First-principles data

[DD-RSH-CAM] MgSiO3 (Pbcn): theoretical band-gap energy = 9.12 eV; vs observed: MgSiO3 (enstatite, Pbca): band gap = 8.8 eV (300 K, normal-incidence specular reflectance)